r²SCAN predicts that Y$_{3}$ZrN$_{4}$ [#166] has a magnetic moment per atom of 0.00 Bohr magnetons per atom.
HSE06 predicts that Na$_{2}$ZnGeO$_{4}$ [#7] has a 300 K lattice thermal conductivity (LTC) along a from the Peierls–Boltzmann equation using HSE06 of 7.21 W m⁻¹ K⁻¹, a lattice thermal conductivity along the b axis at 300 K from the Boltzmann transport equation with HSE06 of 6.10 W m⁻¹ K⁻¹, a HSE06 lattice thermal conductivity κ$_{lat}$ in the c direction at 300 K from the phonon Boltzmann equation of 7.84 W m⁻¹ K⁻¹, a phonon mean free path at which the normalized cumulative κ$_{L}$ reaches 0.5 (BTE with HSE06, T = 300 K) of 63.3 nm, an average isotopically pure lattice thermal conductivity at 300 K (BTE, HSE06) of 7.21 W m⁻¹ K⁻¹ and a τ$_{4ph}$⁻¹/τ$_{tot}$⁻¹ for heat-carrying phonons at T = 300 K (HSE06, Boltzmann equation) of 7.7 %.
r²SCAN gives Ho$_{3}$IrB$_{7}$ [#63] (remark: 4f levels left out) a computed bandgap of 0.00 eV.
r2SCAN+rVV10 predicts that LiSrSb [#62] has a phonon thermal conductivity κ$_{ph}$ in the direction where it is highest, from the Boltzmann equation with r2SCAN at 300 K of 4.33 W m⁻¹ K⁻¹.
r²SCAN gives Ti$_{3}$In$_{2}$N [#213] a magnetic moment per atom of 0.00 Bohr magnetons per atom.
r²SCAN gives chalcopyrite AgGaS2 [I-42d] a magnetic moment per atom of 0.00 Bohr magnetons per atom.
r²SCAN gives MnCo$_{2}$Ga$_{3}$ [#123] a maximum on-site magnetic moment of 3.33 μ_B, a saturation magnetisation μ_0M_s of 0.00 T, an abs(P(E$_{F}$)) of 0.00 % and a FM stabilisation energy against the most favourable competing order of -9 meV per magnetic atom.
PBEsol predicts that LiMgPtGe [F-43m] has a computed bandgap of 0.00 eV.
r²SCAN gives ZnSnSb2 [I-42d] a r2SCAN electron-phonon coupling constant λ at a doping of 0.1 holes per atom of 0.30, an Allen–Dynes log-average phonon frequency (0.1 holes/atom, r2SCAN) of 9.8 meV, a r2SCAN superconducting transition temperature from anisotropic theory with 0.1 holes per atom of 0.0 K and a r2SCAN T$_{c}$ for p-type doping of 0.1 holes per atom of 0.0 K.
r2SCAN+rVV10 gives Sr$_{14}$Nb$_{6}$O$_{29}$ [#1] a modulus of elasticity in shear of 50 GPa and a Young's modulus of 130 GPa.
HSE06+D3 predicts that CdZnSn$_{2}$As$_{4}$ [#82] has a ΔE$_{f}$ of -0.17 eV per atom.
linear response in r2SCAN gives DyIrGe [Pnma] an electron-phonon coupling strength of 0.38.
r2SCAN+rVV10 predicts that chalcopyrite CdSnP2 [I-42d] has a ΔE$_{f}$ of -0.16 eV per atom. Experiment gives it a formation enthalpy of -89.8 kJ/mol.
r²SCAN gives Mg5Ga6 [Cmmm] a modulus of elasticity in shear of 25 GPa and a Young's modulus of 65 GPa.
HSE06+D3 predicts that CdSbS$_{2}$Cl [#62] has a magnetic moment per atom of 0.00 Bohr magnetons per atom.
r²SCAN gives ZnGa$_{10}$O$_{16}$ [#160] a ΔE$_{f}$ of -2.04 eV per atom.